Relaxed structures from a DFT study of Al on Si's site next to Al on Si's site in HfSiO4 (I41/amd)

They can include metastable forms and reference structures, such as a clean host or a free molecule. Learned potentials proposed many of the starting structures, and made any amorphous part.

A periodic cell (Al2Hf30O120Si28), relaxed in HSE06:
180
Lattice="9.8859 3.2953 8.9375 3.2953 -9.8859 -8.9375 -3.2953 9.8859 -8.9375" pbc="T T T"
O -0.006 1.192 -15.96
O 1.204 -3.358 -14.489
O 1.208 -0.009 -13.814
Hf 3.289 0.002 -13.414
Si -0.01 3.292 -13.399
O 3.277 -2.073 -12.993
O 3.283 2.07 -12.994
O -0.001 2.081 -12.321
O -0.005 4.509 -12.332
Si 3.296 -3.277 -11.909
Hf 0 -0.002 -11.914
Si 3.288 3.28 -11.917
O 2.077 0.003 -11.498
O 4.504 0 -11.505
O -2.083 6.666 -11.539
O 2.087 -3.291 -10.832
O 4.507 -3.272 -10.83
O 2.073 3.292 -10.844
O 4.488 3.265 -10.828
Si 3.324 -6.587 -10.382
Si 3.294 0 -10.43
Hf 0.014 3.288 -10.429
Hf 6.591 3.312 -10.43
O 6.618 -1.221 -10.007
O -0.013 1.207 -9.999
O 6.594 1.21 -9.99
O -0.029 5.372 -10.019
O 3.336 -7.802 -9.312
O 3.329 -5.369 -9.315
O 3.302 -1.21 -9.35
O 3.294 1.207 -9.347
O 3.283 5.369 -9.333
Hf 3.306 -3.294 -8.923
Si 6.605 -0.009 -8.935
Hf 3.3 3.289 -8.934
Hf 9.878 3.298 -8.927
Si -0.009 6.585 -8.944
O 1.218 -3.27 -8.518
O 5.408 -3.284 -8.525
O 1.205 3.314 -8.531
O 5.37 3.283 -8.509
O 7.81 3.285 -8.508
O 5.361 -6.591 -7.864
O 1.216 0.006 -7.868
O 5.394 -0.013 -7.857
O 7.821 -0.023 -7.862
O -1.226 6.582 -7.872
O 1.199 6.578 -7.863
Si 6.627 -3.308 -7.452
Hf 3.321 -0.002 -7.464
Si -0.009 3.307 -7.456
Hf 3.288 -6.594 -7.422
Si 6.591 3.289 -7.445
Hf 3.283 6.574 -7.437
O 3.302 -4.503 -7.024
O 3.312 -2.078 -7.036
O 9.889 2.048 -7.019
O 3.29 2.074 -7.031
O 3.299 4.5 -7.028
O 6.615 -4.524 -6.384
O 6.63 -2.092 -6.381
O 0.03 2.096 -6.384
O 6.6 2.075 -6.366
O -0.023 4.517 -6.38
O 6.588 4.506 -6.372
O -0.007 8.661 -6.384
Hf 6.572 -6.602 -5.988
Si 3.311 -3.288 -5.954
Hf 0.076 0.048 -5.994
Hf 6.602 -0.016 -5.958
Si 3.3 3.288 -5.956
Si 9.882 3.269 -5.953
Hf -0.003 6.584 -5.958
Hf 6.581 6.603 -5.967
O 8.685 -0.055 -5.556
O 2.097 -0.003 -5.553
O 4.518 0 -5.553
O 4.491 -6.599 -5.54
O 2.076 6.592 -5.549
O 4.5 6.598 -5.538
O 8.66 6.587 -5.53
O 2.084 -3.272 -4.895
O 4.518 -3.296 -4.879
O 2.096 3.302 -4.876
O 4.519 3.287 -4.886
O 8.67 3.287 -4.874
O 2.072 9.893 -4.897
O 8.647 -3.344 -4.788
Si 3.315 0.001 -4.474
Si 9.884 -0.016 -4.462
Hf 6.592 3.3 -4.472
Si 3.285 6.604 -4.467
Hf 6.641 -3.306 -4.446
Hf -0.004 3.323 -4.411
O 6.61 -5.398 -4.057
O 6.583 -1.208 -4.059
O 0.021 1.234 -4.062
O 6.583 5.391 -4.077
O 6.592 7.832 -4.081
O 6.6 1.221 -4.044
O 0.035 5.399 -4.042
O 3.304 -1.211 -3.403
O 9.863 -1.188 -3.353
O 3.308 1.214 -3.406
O 9.882 1.222 -3.414
O 3.29 5.388 -3.397
O 3.277 7.815 -3.396
O 9.815 -5.314 -3.238
Hf 3.307 -3.295 -2.993
Si 6.587 -0.001 -2.981
Hf 3.288 3.302 -2.996
Si 6.588 6.613 -3.027
Hf 3.294 9.933 -2.969
Hf 9.895 -3.296 -2.919
O 5.367 -3.315 -2.553
O 5.369 3.352 -2.554
O 5.383 9.925 -2.59
O 7.792 -3.271 -2.513
O 11.983 -3.295 -2.467
O 1.222 3.304 -2.546
O 7.796 3.346 -2.547
O 7.804 6.615 -1.951
O 1.211 -0.028 -1.938
O 5.372 -0.014 -1.907
O 7.792 -0.006 -1.895
O 5.378 6.623 -1.947
Si 6.572 -3.307 -1.472
Hf 3.284 -0.006 -1.502
Hf 9.888 -0.002 -1.493
Si 6.579 3.348 -1.481
Hf 3.281 6.597 -1.504
Si 6.595 9.957 -1.527
O 3.3 -2.086 -1.079
O 3.253 2.077 -1.105
O 9.885 2.081 -1.089
O 3.249 4.514 -1.103
O 9.885 -4.506 -0.987
O 9.884 -2.06 -1.033
O 6.561 2.079 -0.458
O 6.603 8.717 -0.486
O 6.558 -2.094 -0.396
O 6.586 11.116 -0.406
O 6.581 4.535 -0.343
Hf 6.602 6.699 -0.138
Si 9.883 -3.274 0.035
Hf 6.592 -0.042 -0.022
Si 3.237 3.295 -0.043
Si 9.869 3.278 0.003
O 2.082 -0.017 0.394
O 4.512 0.015 0.414
O 8.67 0.008 0.409
O 4.554 6.517 0.408
O 8.661 6.55 0.396
O 4.478 3.29 0.982
O 8.664 -3.267 1.104
O 11.098 -3.266 1.107
O 8.67 3.217 1.09
Hf 6.488 3.142 1.402
Si 3.287 -0.012 1.478
Si 9.884 0.021 1.483
Hf 6.594 9.836 1.486
O 6.604 7.64 1.737
O 6.573 -1.231 1.9
O 6.649 1.176 1.899
O 7.111 4.897 2.411
O 3.263 1.2 2.549
O 9.884 -1.188 2.561
O 9.874 1.239 2.56
Si 6.588 -0.037 2.986
Al 6.676 6.578 3.079
O 5.303 3.178 3.229
O 7.701 3.884 3.265
O 7.803 -0.013 4.045
O 7.889 6.692 4.248
Hf 9.882 0.027 4.444
Al 6.414 3.374 4.504
O 9.764 2.144 4.819
O 6.639 2.064 5.583
Si 9.863 3.319 5.949
O 8.683 3.331 7.054

A periodic cell (Al2Hf30O120Si28, charge -2), relaxed in HSE06:
180
Lattice="9.8859 3.2953 8.9375 3.2953 -9.8859 -8.9375 -3.2953 9.8859 -8.9375" pbc="T T T"
O 0.002 1.214 -15.964
Si 0.003 -0.008 -14.901
O 1.216 -3.305 -14.482
O 1.214 -0.003 -13.822
Hf 3.302 0.006 -13.407
Si 0.007 3.297 -13.408
O 3.292 -2.079 -12.99
O 3.301 2.075 -12.988
O 0.003 2.081 -12.339
O 0.004 4.509 -12.331
Si 3.299 -3.291 -11.914
Hf 0.002 -0.004 -11.93
Si 3.291 3.29 -11.917
O 2.084 0.001 -11.506
O 4.502 -0.011 -11.496
O -2.076 6.609 -11.519
O 2.088 -3.294 -10.837
O 4.509 -3.29 -10.836
O 2.073 3.291 -10.844
O 4.485 3.293 -10.82
Hf 6.589 3.302 -10.451
Si 3.31 -6.591 -10.401
Si 3.292 -0.002 -10.425
Hf -0.004 3.295 -10.427
O 6.586 -1.215 -10.001
O 0.019 1.209 -10.038
O 6.583 1.21 -9.965
O 0.001 5.381 -10.016
O 3.314 -7.805 -9.328
O 3.316 -5.375 -9.33
O 3.291 -1.215 -9.35
O 3.293 1.209 -9.348
O 3.274 5.381 -9.326
Si 0.017 -0.006 -8.966
Hf 3.298 -3.296 -8.932
Si 6.583 -0.01 -8.919
Hf 3.298 3.295 -8.937
Hf 9.879 3.288 -8.934
Si 0.002 6.593 -8.939
O 1.217 -3.296 -8.522
O 5.369 -3.29 -8.516
O 1.221 3.299 -8.52
O 5.366 3.292 -8.507
O 7.81 3.291 -8.509
O 5.372 -6.589 -7.876
O 1.223 -0.001 -7.883
O -1.209 6.601 -7.868
O 1.21 6.59 -7.858
O 5.37 -0.019 -7.845
O 7.796 -0.007 -7.85
Hf 3.305 -6.591 -7.432
Si 6.589 -3.293 -7.445
Hf 3.288 -0.001 -7.439
Si 0.002 3.3 -7.447
Si 6.589 3.293 -7.45
Hf 3.292 6.594 -7.434
O 3.296 -4.506 -7.026
O 3.296 -2.083 -7.032
O 3.291 2.081 -7.033
O 9.892 2.08 -7.036
O 3.291 4.51 -7.025
O 6.585 -4.506 -6.377
O 6.598 -2.081 -6.369
O 0.005 2.087 -6.38
O 6.589 2.081 -6.37
O -0.007 4.515 -6.376
O 6.591 4.508 -6.372
O 0.001 8.669 -6.374
Hf 6.633 -6.585 -5.988
Si 3.301 -3.293 -5.952
Hf 6.596 -0.011 -5.951
Si 3.287 3.294 -5.956
Hf -0.008 6.584 -5.957
Hf 6.591 6.594 -5.95
O 2.083 -0.005 -5.552
O 4.507 -6.59 -5.548
O 4.509 0 -5.539
O 8.671 -0.008 -5.54
O 2.08 6.594 -5.542
O 4.506 6.59 -5.535
O 8.671 6.593 -5.534
O 2.08 -3.296 -4.887
O 4.506 -3.29 -4.875
O 2.082 3.294 -4.879
O 4.509 3.293 -4.893
O 8.674 3.295 -4.892
O 2.078 9.894 -4.882
O 8.627 -3.302 -4.773
Si 3.289 -0.002 -4.474
Si 9.887 -0.008 -4.471
Hf 6.589 3.291 -4.476
Si 3.291 6.598 -4.463
Hf 6.632 -3.304 -4.438
Hf -0.044 3.289 -4.439
O 6.592 1.21 -4.055
O 6.589 5.377 -4.054
O 6.591 7.805 -4.057
O 6.584 -5.383 -4.047
O 6.579 -1.21 -4.047
O 0.003 1.21 -4.049
O 0.013 5.384 -4.049
O 3.293 -1.212 -3.395
O 9.888 -1.195 -3.374
O 3.294 1.21 -3.4
O 9.889 1.219 -3.41
O 3.291 5.377 -3.4
O 3.289 7.806 -3.39
O 9.884 -5.352 -3.273
Hf 3.302 -3.295 -2.987
Hf 9.885 -3.332 -2.972
Si 0 -0.003 -2.982
Si 6.587 0 -2.975
Hf 3.285 3.295 -2.994
Si 6.59 6.592 -2.977
Hf 3.295 9.925 -2.954
O 1.217 3.293 -2.551
O 5.373 3.275 -2.588
O 7.804 3.275 -2.587
O 5.383 9.893 -2.577
O 5.367 -3.294 -2.543
O 7.792 -3.284 -2.503
O 11.975 -3.286 -2.504
O 1.22 -0.005 -1.911
O 5.372 0 -1.904
O 7.8 0 -1.901
O 5.37 6.594 -1.917
O 7.813 6.594 -1.92
Si 6.572 -3.29 -1.461
Hf 3.292 0 -1.494
Hf 9.886 -0.014 -1.502
Si 6.588 3.282 -1.511
Hf 3.301 6.598 -1.492
Si 6.597 9.896 -1.508
O 3.297 -2.081 -1.077
O 3.273 2.079 -1.096
O 9.909 2.076 -1.102
O 3.275 4.509 -1.098
O 9.885 -4.512 -1.007
O 9.887 -2.069 -1.048
O 6.591 4.512 -0.482
O 6.596 8.675 -0.462
O 6.566 -2.076 -0.387
O 6.588 2.069 -0.441
O 6.594 11.101 -0.425
Si 9.887 -3.282 0.022
Hf 6.589 0.013 0.013
Si 3.279 3.295 -0.025
Hf 6.59 6.584 0.024
O 2.081 -0.005 0.41
O 4.501 -0.002 0.411
O 8.675 0 0.412
O 4.487 6.592 0.396
O 8.695 6.593 0.393
O 4.5 3.286 1.015
O 8.683 3.283 1.014
O 8.671 -3.276 1.098
O 11.102 -3.275 1.099
Si 3.29 -0.005 1.488
Si 9.888 -0.001 1.486
Hf 6.59 3.332 1.483
Hf 6.589 9.846 1.465
O 6.591 5.351 1.784
O 6.592 7.849 1.807
O 6.587 -1.22 1.921
O 6.586 1.195 1.885
O 9.883 -1.211 2.566
O 3.282 1.206 2.56
O 9.897 1.21 2.558
Hf 9.843 3.303 2.949
Si 6.588 0.008 2.982
Al 6.59 6.587 2.986
O 5.331 3.301 3.286
O 7.849 3.302 3.284
O 7.804 0.008 4.051
O 7.849 6.585 4.163
Hf 9.879 0.011 4.462
Al 6.59 3.299 4.462
O 9.878 2.081 4.88
O 6.587 2.037 5.641
O 8.693 3.293 7.052

A periodic cell (Al2Hf30O120Si28), relaxed in DD-r2SCAN (26.9% exact exchange):
180
Lattice="9.8282 3.2761 8.9057 3.2761 -9.8282 -8.9057 -3.2761 9.8282 -8.9057" pbc="T T T"
O -0.004 1.182 -15.898
O 1.2 -3.343 -14.432
O 1.204 -0.013 -13.768
Hf 3.271 -0.003 -13.365
Si -0.009 3.268 -13.35
O 3.259 -2.064 -12.942
O 3.266 2.053 -12.944
O 0 2.063 -12.28
O -0.004 4.48 -12.291
Si 3.278 -3.262 -11.865
Hf 0.001 -0.007 -11.871
Si 3.271 3.257 -11.874
O 2.064 -0.001 -11.453
O 4.481 -0.005 -11.459
O -2.068 6.625 -11.493
O 2.074 -3.277 -10.797
O 4.483 -3.257 -10.795
O 4.466 3.24 -10.793
O 2.06 3.268 -10.809
Si 3.276 -0.004 -10.392
Hf 0.014 3.264 -10.391
Hf 6.554 3.288 -10.393
Si 3.305 -6.553 -10.345
O 6.582 -1.22 -9.966
O -0.012 1.197 -9.959
O 6.556 1.2 -9.952
O -0.029 5.335 -9.978
O 3.319 -7.763 -9.283
O 3.311 -5.341 -9.286
O 3.283 -1.209 -9.32
O 3.275 1.197 -9.316
O 3.266 5.331 -9.304
Hf 3.288 -3.279 -8.891
Si 6.568 -0.012 -8.902
Hf 3.282 3.265 -8.902
Hf 9.822 3.274 -8.895
Si -0.007 6.543 -8.911
O 1.214 -3.254 -8.483
O 5.376 -3.269 -8.491
O 1.201 3.291 -8.497
O 5.338 3.258 -8.474
O 7.767 3.261 -8.473
O 5.329 -6.557 -7.838
O 1.21 0.001 -7.842
O 5.361 -0.017 -7.833
O 7.777 -0.025 -7.837
O -1.218 6.541 -7.847
O 1.196 6.535 -7.838
Hf 3.27 -6.561 -7.395
Si 6.589 -3.293 -7.425
Hf 3.301 -0.006 -7.437
Si -0.007 3.283 -7.428
Si 6.553 3.265 -7.418
Hf 3.266 6.531 -7.411
O 3.284 -4.483 -6.995
O 3.294 -2.068 -7.006
O 9.833 2.029 -6.989
O 3.271 2.056 -7.001
O 3.281 4.471 -6.998
O 6.574 -4.503 -6.364
O 6.592 -2.083 -6.362
O 0.032 2.078 -6.364
O -0.021 4.487 -6.36
O 6.551 4.478 -6.353
O -0.005 8.606 -6.364
O 6.563 2.057 -6.347
Hf 6.535 -6.568 -5.964
Hf 0.073 0.043 -5.97
Si 3.293 -3.274 -5.933
Hf 6.564 -0.019 -5.936
Si 9.826 3.246 -5.932
Si 3.282 3.265 -5.934
Hf -0.002 6.541 -5.936
Hf 6.544 6.56 -5.945
O 4.468 -6.565 -5.515
O 8.633 -0.059 -5.532
O 2.083 -0.008 -5.527
O 4.494 -0.004 -5.53
O 2.064 6.549 -5.525
O 8.61 6.543 -5.506
O 4.477 6.555 -5.514
O 2.071 -3.257 -4.881
O 4.494 -3.281 -4.865
O 2.083 3.279 -4.862
O 4.495 3.263 -4.872
O 8.619 3.264 -4.86
O 2.06 9.831 -4.883
O 8.597 -3.33 -4.776
Si 3.296 -0.003 -4.457
Hf 6.555 3.277 -4.456
Si 3.268 6.561 -4.451
Hf 6.601 -3.29 -4.43
Si 9.827 -0.02 -4.446
Hf -0.001 3.299 -4.396
O 6.546 5.353 -4.057
O 6.555 7.783 -4.06
O 6.573 -5.369 -4.038
O 6.545 -1.207 -4.04
O 0.022 1.224 -4.043
O 6.563 1.211 -4.025
O 0.038 5.362 -4.023
O 3.287 -1.21 -3.394
O 3.289 1.204 -3.397
O 9.825 1.212 -3.406
O 3.273 5.351 -3.388
O 3.26 7.767 -3.387
O 9.806 -1.186 -3.344
O 9.762 -5.286 -3.231
Hf 3.289 -3.28 -2.981
Si 6.55 -0.005 -2.969
Hf 3.271 3.279 -2.984
Si 6.551 6.569 -3.014
Hf 3.276 9.869 -2.959
Hf 9.839 -3.28 -2.91
O 5.352 9.862 -2.576
O 5.336 -3.301 -2.539
O 7.75 -3.256 -2.501
O 11.911 -3.28 -2.454
O 1.218 3.28 -2.533
O 5.338 3.328 -2.54
O 7.753 3.322 -2.534
O 1.207 -0.034 -1.936
O 5.34 -0.018 -1.903
O 7.749 -0.01 -1.891
O 5.346 6.578 -1.942
O 7.761 6.569 -1.946
Si 6.536 -3.292 -1.467
Hf 3.267 -0.01 -1.496
Hf 9.831 -0.006 -1.487
Si 6.543 3.323 -1.475
Hf 3.264 6.553 -1.498
Si 6.558 9.894 -1.52
O 3.283 -2.076 -1.071
O 3.236 2.059 -1.096
O 9.828 2.063 -1.08
O 3.23 4.485 -1.094
O 9.827 -4.486 -0.979
O 9.828 -2.051 -1.026
O 6.524 2.061 -0.459
O 6.567 8.66 -0.488
O 6.521 -2.085 -0.399
O 6.549 11.048 -0.407
O 6.545 4.505 -0.344
Hf 6.566 6.653 -0.135
Si 9.826 -3.26 0.035
Hf 6.555 -0.045 -0.021
Si 3.219 3.272 -0.041
Si 9.813 3.255 0.004
O 2.07 -0.022 0.398
O 4.489 0.012 0.417
O 8.619 0.003 0.412
O 4.53 6.471 0.413
O 8.61 6.506 0.4
O 4.454 3.268 0.976
O 8.613 -3.251 1.096
O 11.036 -3.252 1.099
O 8.617 3.195 1.082
Hf 6.453 3.122 1.398
Si 3.269 -0.015 1.474
Si 9.828 0.016 1.479
Hf 6.557 9.773 1.481
O 6.567 7.597 1.735
O 6.535 -1.23 1.896
O 6.615 1.166 1.898
O 7.077 4.871 2.401
O 9.829 -1.187 2.549
O 3.245 1.191 2.537
O 9.816 1.229 2.548
Si 6.551 -0.041 2.975
Al 6.639 6.537 3.067
O 5.278 3.159 3.22
O 7.664 3.862 3.255
O 7.761 -0.022 4.028
O 7.845 6.651 4.229
Hf 9.825 0.022 4.43
Al 6.386 3.351 4.486
O 9.704 2.125 4.806
O 6.606 2.046 5.557
Si 9.806 3.295 5.929
O 8.632 3.308 7.027

A periodic cell (Al2Hf30O120Si28, charge -2), relaxed in DD-r2SCAN (26.9% exact exchange):
180
Lattice="9.8282 3.2761 8.9057 3.2761 -9.8282 -8.9057 -3.2761 9.8282 -8.9057" pbc="T T T"
O 0.003 1.208 -15.903
Si 0.003 -0.007 -14.848
O 1.211 -3.284 -14.426
O 1.209 -0.004 -13.776
Hf 3.283 0.006 -13.359
Si 0.007 3.277 -13.359
O 3.273 -2.065 -12.94
O 3.28 2.062 -12.938
O 0.003 2.067 -12.299
O 0.004 4.484 -12.291
Si 3.28 -3.272 -11.872
Hf 0.002 -0.004 -11.887
Si 3.272 3.271 -11.874
O 2.07 0 -11.46
O 4.478 -0.011 -11.452
O -2.062 6.57 -11.473
O 2.075 -3.274 -10.802
O 4.484 -3.271 -10.802
O 2.059 3.272 -10.809
O 4.46 3.273 -10.784
Si 3.291 -6.552 -10.365
Si 3.273 -0.002 -10.387
Hf -0.004 3.276 -10.39
Hf 6.551 3.282 -10.414
O 6.548 -1.209 -9.962
O 0.02 1.203 -9.998
O 0.001 5.349 -9.976
O 6.545 1.205 -9.926
O 3.295 -7.76 -9.299
O 3.297 -5.342 -9.301
O 3.272 -1.209 -9.32
O 3.274 1.203 -9.319
O 3.255 5.349 -9.297
Hf 3.278 -3.276 -8.9
Si 0.017 -0.006 -8.933
Si 6.545 -0.009 -8.887
Hf 3.279 3.276 -8.905
Hf 9.822 3.269 -8.903
Si 0.002 6.554 -8.907
O 1.212 -3.277 -8.488
O 5.336 -3.271 -8.481
O 1.216 3.28 -8.486
O 5.334 3.273 -8.472
O 7.767 3.272 -8.475
O 5.34 -6.55 -7.851
O 1.217 -0.001 -7.859
O 5.337 -0.018 -7.822
O 7.753 -0.006 -7.826
O -1.203 6.563 -7.843
O 1.205 6.552 -7.835
Hf 3.285 -6.552 -7.406
Si 6.551 -3.273 -7.418
Hf 3.269 -0.001 -7.413
Si 0.003 3.281 -7.421
Si 6.551 3.274 -7.423
Hf 3.273 6.556 -7.408
O 3.276 -4.481 -6.997
O 3.277 -2.07 -7.003
O 3.271 2.068 -7.003
O 9.834 2.066 -7.007
O 3.272 4.485 -6.996
O 6.545 -4.481 -6.358
O 6.558 -2.067 -6.35
O 0.007 2.073 -6.361
O 6.55 2.067 -6.351
O -0.005 4.49 -6.357
O 6.552 4.484 -6.354
O 0.002 8.617 -6.355
Hf 6.592 -6.546 -5.965
Si 3.282 -3.274 -5.931
Hf 6.557 -0.011 -5.929
Si 3.268 3.275 -5.935
Hf -0.008 6.546 -5.936
Hf 6.552 6.556 -5.929
O 4.483 -6.551 -5.524
O 2.07 -0.005 -5.528
O 4.484 0.001 -5.516
O 8.619 -0.007 -5.516
O 2.066 6.556 -5.519
O 4.482 6.552 -5.511
O 8.619 6.554 -5.51
O 2.067 -3.277 -4.874
O 4.481 -3.271 -4.862
O 2.069 3.275 -4.865
O 4.484 3.274 -4.879
O 8.622 3.276 -4.878
O 2.064 9.836 -4.869
O 8.575 -3.282 -4.761
Si 3.27 -0.002 -4.458
Si 9.83 -0.008 -4.455
Hf 6.551 3.272 -4.46
Hf 6.591 -3.284 -4.423
Hf -0.041 3.27 -4.424
Si 3.272 6.559 -4.447
O 6.544 -5.35 -4.028
O 6.539 -1.205 -4.029
O 0.006 1.205 -4.031
O 6.554 1.205 -4.036
O 6.551 5.344 -4.036
O 0.014 5.352 -4.031
O 6.553 7.761 -4.038
O 3.274 -1.207 -3.386
O 9.831 -1.189 -3.365
O 3.275 1.205 -3.392
O 9.831 1.214 -3.401
O 3.272 5.344 -3.392
O 3.269 7.762 -3.382
O 9.827 -5.319 -3.264
Hf 3.282 -3.276 -2.976
Hf 9.827 -3.31 -2.963
Si 0.001 -0.003 -2.971
Si 6.549 0 -2.964
Hf 3.266 3.276 -2.983
Si 6.552 6.554 -2.966
Hf 3.276 9.865 -2.944
O 5.34 3.256 -2.574
O 7.76 3.256 -2.574
O 5.351 9.834 -2.564
O 5.334 -3.275 -2.53
O 7.749 -3.264 -2.49
O 11.903 -3.266 -2.492
O 1.212 3.274 -2.538
O 1.215 -0.006 -1.908
O 5.339 0 -1.901
O 7.756 -0.001 -1.898
O 5.337 6.556 -1.915
O 7.77 6.555 -1.917
Si 6.534 -3.27 -1.456
Hf 3.273 0 -1.489
Hf 9.829 -0.013 -1.496
Si 6.55 3.263 -1.505
Hf 3.281 6.559 -1.486
Si 6.558 9.837 -1.502
O 3.279 -2.067 -1.069
O 3.254 2.065 -1.088
O 9.851 2.062 -1.093
O 3.256 4.484 -1.09
O 9.827 -4.488 -0.999
O 9.83 -2.056 -1.04
O 6.552 4.488 -0.484
O 6.558 8.623 -0.463
O 6.528 -2.062 -0.39
O 6.55 2.055 -0.443
O 6.556 11.038 -0.427
Si 9.83 -3.263 0.021
Hf 6.551 0.013 0.013
Si 3.26 3.276 -0.024
Hf 6.552 6.546 0.025
O 2.067 -0.006 0.413
O 4.476 -0.002 0.413
O 8.623 0 0.415
O 4.462 6.554 0.398
O 8.643 6.555 0.395
O 4.476 3.266 1.008
O 8.63 3.264 1.007
O 8.619 -3.257 1.09
O 11.039 -3.256 1.091
Si 3.271 -0.004 1.483
Si 9.83 -0.001 1.481
Hf 6.552 3.31 1.479
Hf 6.551 9.791 1.46
O 6.552 5.319 1.781
O 6.554 7.805 1.805
O 6.548 -1.214 1.918
O 6.548 1.189 1.881
O 3.261 1.2 2.547
O 9.84 1.204 2.545
O 9.826 -1.205 2.552
Hf 9.788 3.284 2.939
Si 6.549 0.007 2.971
Al 6.551 6.548 2.975
O 5.299 3.28 3.278
O 7.804 3.281 3.277
O 7.76 0.006 4.032
O 7.804 6.548 4.144
Hf 9.822 0.01 4.446
Al 6.552 3.28 4.447
O 9.822 2.067 4.867
O 6.549 2.023 5.617
O 8.641 3.274 7.024

A periodic cell (Al2Hf30O120Si28), relaxed in r2SCAN:
180
Lattice="9.8719 3.2906 8.956 3.2906 -9.8719 -8.956 -3.2906 9.8719 -8.956" pbc="T T T"
O -0.005 1.19 -15.99
O 1.208 -3.358 -14.515
O 1.211 -0.013 -13.844
Hf 3.285 -0.002 -13.441
Si -0.009 3.283 -13.426
O 3.274 -2.07 -13.017
O 3.28 2.06 -13.019
O -0.005 4.503 -12.359
O 0 2.07 -12.348
Si 3.293 -3.276 -11.932
Hf 0.001 -0.007 -11.938
Si 3.285 3.272 -11.941
O -2.075 6.655 -11.56
O 2.072 -0.001 -11.519
O 4.503 -0.005 -11.525
O 2.081 -3.291 -10.856
O 4.505 -3.271 -10.854
O 2.067 3.283 -10.868
O 4.487 3.255 -10.852
Si 3.291 -0.004 -10.451
Hf 6.582 3.303 -10.451
Si 3.32 -6.581 -10.403
Hf 0.014 3.278 -10.45
O 6.611 -1.228 -10.024
O -0.011 1.204 -10.017
O 6.585 1.208 -10.011
O -0.029 5.357 -10.037
O 3.298 -1.216 -9.371
O 3.289 1.205 -9.367
O 3.281 5.353 -9.355
O 3.334 -7.799 -9.334
O 3.326 -5.362 -9.336
Si 6.597 -0.012 -8.953
Hf 3.297 3.28 -8.952
Si -0.007 6.571 -8.961
Hf 3.303 -3.293 -8.941
Hf 9.865 3.289 -8.945
O 1.222 -3.269 -8.533
O 5.398 -3.283 -8.54
O 1.209 3.306 -8.547
O 5.36 3.272 -8.524
O 7.803 3.276 -8.523
O 5.351 -6.586 -7.881
O 1.219 0 -7.885
O 5.383 -0.016 -7.876
O 7.814 -0.026 -7.88
O -1.226 6.569 -7.89
O 1.203 6.564 -7.881
Si 6.618 -3.307 -7.466
Hf 3.317 -0.006 -7.479
Si -0.006 3.298 -7.47
Si 6.582 3.279 -7.459
Hf 3.28 6.56 -7.453
Hf 3.285 -6.59 -7.436
O 3.299 -4.505 -7.036
O 3.309 -2.075 -7.048
O 9.877 2.036 -7.031
O 3.286 2.063 -7.043
O 3.296 4.493 -7.04
O 6.603 -4.525 -6.398
O 6.62 -2.089 -6.395
O 0.035 2.085 -6.398
O 6.593 2.064 -6.381
O -0.021 4.509 -6.394
O 6.58 4.5 -6.387
O -0.006 8.641 -6.399
Hf 6.564 -6.597 -5.999
Si 3.307 -3.288 -5.966
Hf 0.075 0.042 -6.006
Hf 6.593 -0.019 -5.97
Si 3.297 3.279 -5.967
Si 9.869 3.26 -5.965
Hf -0.002 6.57 -5.969
Hf 6.573 6.588 -5.978
O 8.67 -0.06 -5.565
O 2.091 -0.009 -5.561
O 4.516 -0.004 -5.562
O 2.071 6.578 -5.558
O 4.489 -6.594 -5.548
O 4.499 6.584 -5.547
O 8.646 6.572 -5.539
O 2.077 -3.271 -4.907
O 4.516 -3.295 -4.891
O 2.091 3.294 -4.888
O 4.518 3.278 -4.897
O 8.655 3.279 -4.886
O 2.066 9.875 -4.909
O 8.632 -3.343 -4.802
Hf 6.63 -3.305 -4.454
Si 3.311 -0.003 -4.482
Si 9.871 -0.02 -4.471
Hf 6.584 3.291 -4.48
Si 3.282 6.59 -4.476
Hf -0.001 3.314 -4.42
O 6.601 -5.39 -4.063
O 6.574 -1.214 -4.065
O 0.023 1.232 -4.067
O 6.575 5.375 -4.081
O 6.584 7.819 -4.085
O 6.592 1.219 -4.049
O 0.038 5.384 -4.047
O 3.301 -1.217 -3.411
O 9.849 -1.194 -3.361
O 3.304 1.212 -3.414
O 9.868 1.22 -3.424
O 3.287 5.372 -3.405
O 3.274 7.803 -3.404
O 9.803 -5.308 -3.247
Hf 3.303 -3.294 -2.999
Si 6.579 -0.005 -2.986
Hf 3.285 3.293 -3.001
Si 6.58 6.599 -3.03
Hf 3.291 9.912 -2.975
Hf 9.883 -3.295 -2.925
O 5.358 -3.315 -2.555
O 5.359 3.342 -2.555
O 5.373 9.905 -2.593
O 7.786 -3.269 -2.517
O 11.962 -3.295 -2.469
O 1.225 3.295 -2.549
O 7.79 3.336 -2.55
O 5.367 6.608 -1.95
O 7.798 6.599 -1.954
O 1.214 -0.035 -1.945
O 5.361 -0.017 -1.912
O 7.786 -0.01 -1.9
Si 6.565 -3.307 -1.475
Hf 3.281 -0.01 -1.505
Hf 9.875 -0.007 -1.495
Si 6.572 3.339 -1.483
Hf 3.278 6.582 -1.506
Si 6.587 9.939 -1.53
O 3.298 -2.084 -1.079
O 3.25 2.066 -1.104
O 9.873 2.069 -1.09
O 3.245 4.507 -1.102
O 9.871 -4.508 -0.986
O 9.872 -2.059 -1.034
O 6.554 2.068 -0.459
O 6.597 8.696 -0.49
O 6.55 -2.092 -0.399
O 6.577 11.1 -0.408
O 6.575 4.529 -0.345
Hf 6.595 6.683 -0.134
Si 9.87 -3.274 0.036
Hf 6.584 -0.045 -0.021
Si 3.234 3.286 -0.042
Si 9.858 3.269 0.003
O 2.077 -0.022 0.398
O 4.511 0.012 0.418
O 8.655 0.002 0.412
O 4.553 6.5 0.414
O 8.647 6.535 0.401
O 4.477 3.283 0.983
O 8.649 -3.266 1.104
O 11.088 -3.267 1.107
O 8.655 3.206 1.089
Hf 6.484 3.135 1.407
Si 3.284 -0.016 1.482
Si 9.871 0.016 1.487
Hf 6.586 9.817 1.489
O 6.596 7.634 1.744
O 6.564 -1.237 1.905
O 6.644 1.173 1.908
O 7.108 4.899 2.398
O 9.872 -1.195 2.565
O 3.259 1.198 2.553
O 9.859 1.235 2.565
Si 6.58 -0.042 2.993
Al 6.666 6.568 3.084
O 5.298 3.172 3.238
O 7.707 3.867 3.28
O 7.797 -0.023 4.053
O 7.881 6.679 4.254
Hf 9.869 0.022 4.455
Al 6.412 3.365 4.512
O 9.745 2.133 4.831
O 6.636 2.052 5.59
Si 9.849 3.31 5.962
O 8.668 3.323 7.068
